{"compound": "Sc3AlGeO8", "space_group": "Cm", "method": "r²SCAN", "mean separation ⟨d⟩ between scandium and its 4 closest neighbors [angstrom]": 2.027}
{"compound": "Sr2PbSnO", "space_group": "P4/mmm", "method": "DFT-LDA", "VRH shear modulus G [GPa]": 30.05, "Young's modulus E in the Hill approximation [GPa]": 76.81, "ν (Hill average)": 0.278, "longitudinal wave speed cL in a polycrystal [km s⁻¹]": 3.746, "speed of sound (shear waves, polycrystal) [km s⁻¹]": 2.077, "θD from the mean sound velocity [K]": 236.7}
{"compound": "La2GaAl2Ge", "space_group": "Amm2", "method": "rMS-RPBEl", "density of electronic states g(E) within roughly 0.4 eV on either side of the Fermi level [states/eV per atom]": 0.465}
{"compound": "MgCu2HfTe4", "space_group": "I-42m", "system": "-3% biaxial strain in the (001) plane, other dimensions held", "method": "LC-ωPBE", "calculated Eg^dir [eV]": 6.237}
{"compound": "Cu2MoBr6", "space_group": "R-3", "method": "r²SCAN+D3(BJ)", "density of electronic states g(E) within roughly 0.2 eV on either side of the Fermi level [states/eV per atom]": 0.567, "spin polarisation in the vicinity of the Fermi level [%]": 98.62, "maximum spin magnetic moment on a single atom [μB]": 1.986}
{"compound": "K2AlH5", "space_group": "P4/mmm", "method": "HSE", "cell length a [angstrom]": 5.849, "length of lattice vector c [angstrom]": 3.629, "crystallographic density Dx [g/cc]": 1.474, "avg. NN distance rNN [angstrom]": 2.003}
{"compound": "TaSn2S2Se4", "space_group": "P3m1", "method": "MS-B86bl", "remark": "doubtful: it includes the strain energy of another functional's geometry", "formation energy from the elements [eV per atom]": -0.38}
{"compound": "NbAu5", "space_group": "Cmmm", "method": "BLYP", "density of electronic states g(E) within roughly 0.2 eV on either side of the Fermi level [states/eV per atom]": 0.886}
{"compound": "ScTl2InCl6", "space_group": "R3", "method": "GGA-PBEsol", "C13 [GPa]": 15.46, "C33 [GPa]": 12.77, "C44 [GPa]": 7.17, "ν (Hill average)": 0.386, "longitudinal wave speed cL in a polycrystal [km s⁻¹]": 2.261, "speed of sound (shear waves, polycrystal) [km s⁻¹]": 0.974}
{"compound": "Ba3MgN", "space_group": "Pm-3m", "method": "HSE", "bulk modulus K [GPa]": 28}
{"compound": "NiTaP2", "space_group": "P6_3/mmc", "method": "r²SCAN", "resistivity ρ at 300 K [micro-ohm cm]": 15.9}
{"compound": "Mn4Rh4BiSb3", "space_group": "P-43m", "method": "GGA-PBEsol", "atomic volume [Å³ per atom]": 18.4}
{"compound": "Mg4CdZnSe6", "space_group": "P2/m", "method": "PET-MAD-S 1.6 (machine-learned potential)", "VRH shear modulus G [GPa]": 35.40, "Young's modulus E in the Hill approximation [GPa]": 90.34, "ν (Hill average)": 0.276, "longitudinal wave speed cL in a polycrystal [km s⁻¹]": 4.779, "speed of sound (shear waves, polycrystal) [km s⁻¹]": 2.659, "θD from the mean sound velocity [K]": 321.1}
{"compound": "RhAuCu4", "space_group": "F-43m", "method": "optB86b-vdW", "formation energy from the elements [eV per atom]": 0.06}
{"compound": "InGaAlBAsN3", "space_group": "P1", "method": "GGA-PBEsol", "CBM effective mass [m₀]": 0.22}
{"compound": "KRhF6", "space_group": "R-3", "system": "at 20 GPa", "method": "GGA-PBEsol", "density of electronic states g(E) within roughly 0.2 eV on either side of the Fermi level [states/eV per atom]": 0.623, "spin polarisation in the vicinity of the Fermi level [%]": -98.57, "maximum spin magnetic moment on a single atom [μB]": 0.967}